DFT results

formula  space group  functional  absorption of a small sphere in water (400 to 700 nm) [μm²/μm³]  absorption of a small sphere in water (700 to 1350 nm) [μm²/μm³]
Ca2Ru2Zn  No. 71  DFT (r2SCAN)  13  5.0
Mg5Cu  No. 12  DFT (r2SCAN)  6.0  1.6